Computed values

When Si on C's site next to vanadium (V, which isn't a vacancy) on Si's site in 4H-SiC (space group P63mc) (4H polytype, charge 0, spin 1/2, on the quasi-cubic site of C and the quasi-cubic site of Si, about C1 symmetry, nucleus: V with 4 C at 1.90 to 2.40 Å and 2 Si at 2.28 to 2.61 Å, part of the defect and with the most spin) is calculated with HSE, the atomic spin population (Voronoi partitioning) is 0.958 electrons, the PAW-sphere s spin population of the atom is 0.009 electrons, the l = 1 component of the spin population in the atom's PAW sphere is 0.002 electrons and the Nd↑ − Nd↓ in the atom's PAW sphere is 0.921 electrons.

We ran PBEsol on HSE06 geometries on N_{O}-H_{i} in orthorhombic HfO2 (space group Pca21) (charge +1, spin 1/2, on the O site with 3 Hf at a mean 2.10 Å, about C1 symmetry, nucleus: Hf with 6 O at 2.05 to 2.20 Å, 1 N at 2.13 Å and 1 H at 2.56 Å, 2.13 Å from the atom with the most spin) (remark: this charge is never the stable one; the electron may be partly the host's own) and found that its atomic spin population (Voronoi partitioning) is -0.002 electrons.